Computed values

* Al₇ScN₈ [Cm, no. 8], interstitial H atom (Hᵢ), an ordered alloy: G0W0 from r2SCAN + r2SCAN relaxation energies (remark: a lower state may be missing; the host's gap may be too narrow; a doubtful quasiparticle; not converged with the cell's size; not checked against measurements) transition level above valence band (+1/-1) 3.58 eV
* low quartz (silica), Te replacing O (Te_{O}), net spin 1 μB at charge +1 and 0 μB at charge 0: r2SCAN (remark: this method missed its lab check) transition level above valence band (+1/0) 2.06 eV, transition level below conduction band (+1/0) 4.54 eV